Q: What does PBEsol on HSE06 geometries give for a Sc interstitial defect in c-elemental silicon (charge state +2, total spin 1/2, approximate point group C3v)?
A: The net spin on all the Sc atoms is 0.21 electrons and the net spin on all the Si atoms is 0.79 electrons.